Simulation summary

When Mg2Ir3Sn [Cmmm] is calculated with r²SCAN, the real part of the dielectric function at 633 nm is -0.44 and the dielectric loss factor ε″ at 633 nm wavelength is 18.
We ran r²SCAN on Mg3PdCu2In3 [P-62m] and found that its real part of the dielectric function at 633 nm is -14 and its dielectric loss factor ε″ at 633 nm wavelength is 23.
We ran r²SCAN on CuAl2O4 [Fd-3m] and found that its real part of the dielectric function at 633 nm is 3.3 and its dielectric loss factor ε″ at 633 nm wavelength is 0.59.
We ran r²SCAN+rVV10 on Rb2AuCdO [P21/m] and found that its real part of the dielectric function at 633 nm is 4.8 and its dielectric loss factor ε″ at 633 nm wavelength is 1.6.
When Ca4PtGe3 [Pmm2] is calculated with r²SCAN, the real part of the dielectric function at 633 nm is 5.7 and the dielectric loss factor ε″ at 633 nm wavelength is 11.
We ran r²SCAN on NbVRh6 [P4/mmm] and found that its real part of the dielectric function at 633 nm is -3.0 and its dielectric loss factor ε″ at 633 nm wavelength is 54.
We ran r²SCAN on Zr6NbIn5 [Cmmm] and found that its real part of the dielectric function at 633 nm is 3.6 and its dielectric loss factor ε″ at 633 nm wavelength is 22.
We ran r²SCAN on YScCu10 [Pmmm] and found that its real part of the dielectric function at 633 nm is -7.1 and its dielectric loss factor ε″ at 633 nm wavelength is 11.
When SrAg3Ge2 [C2/m] is calculated with r²SCAN, the real part of the dielectric function at 633 nm is -1.7 and the dielectric loss factor ε″ at 633 nm wavelength is 11.
We ran r²SCAN on MgCu5Zn2 [Immm] and found that its real part of the dielectric function at 633 nm is -17 and its dielectric loss factor ε″ at 633 nm wavelength is 13.
We ran r²SCAN on Nb2Au [I4/mmm] and found that its real part of the dielectric function at 633 nm is -5.5 and its dielectric loss factor ε″ at 633 nm wavelength is 27.
We ran r²SCAN on LaInSn6 [P4/mmm] and found that its real part of the dielectric function at 633 nm is -21 and its dielectric loss factor ε″ at 633 nm wavelength is 27.
When C15 HfCr2 is calculated with r²SCAN, the real part of the dielectric function at 633 nm is 2.9 and the dielectric loss factor ε″ at 633 nm wavelength is 30.
We ran r²SCAN+rVV10 on Sr2NiCuSb2 [P-6m2] and found that its real part of the dielectric function at 633 nm is 5.3 and its dielectric loss factor ε″ at 633 nm wavelength is 8.5.
When Cu7Ag [C2/m] is calculated with r²SCAN, the real part of the dielectric function at 633 nm is -11 and the dielectric loss factor ε″ at 633 nm wavelength is 7.6.
We ran r²SCAN on MgPdZn6 [C2/m] and found that its real part of the dielectric function at 633 nm is -14 and its dielectric loss factor ε″ at 633 nm wavelength is 29.
We ran r²SCAN on ScMgZn [P-62m] and found that its real part of the dielectric function at 633 nm is -11 and its dielectric loss factor ε″ at 633 nm wavelength is 15.
We ran r²SCAN on BiIn2TeO8 [Cmmm] and found that its real part of the dielectric function at 633 nm is 4.3 and its dielectric loss factor ε″ at 633 nm wavelength is 0.80.
We ran r²SCAN on TiFeSi [Amm2] and found that its real part of the dielectric function at 633 nm is 3.4 and its dielectric loss factor ε″ at 633 nm wavelength is 24.
We ran r²SCAN on Ba2Pd4InSn3 [P-4m2] and found that its real part of the dielectric function at 633 nm is -11 and its dielectric loss factor ε″ at 633 nm wavelength is 11.
We ran r²SCAN on cubic perovskite CsYbF3 and found that its real part of the dielectric function at 633 nm is 3.6 and its dielectric loss factor ε″ at 633 nm wavelength is 1.3.
When Ti2RuAl3 [P63/mmc] is calculated with r²SCAN, the real part of the dielectric function at 633 nm is -4.6 and the dielectric loss factor ε″ at 633 nm wavelength is 21.
We ran r²SCAN on LaPdAuSn2 [P21/m] and found that its real part of the dielectric function at 633 nm is -2.9 and its dielectric loss factor ε″ at 633 nm wavelength is 18.
We ran r²SCAN on La2CuZn [P4/mmm] and found that its real part of the dielectric function at 633 nm is -2.5 and its dielectric loss factor ε″ at 633 nm wavelength is 20.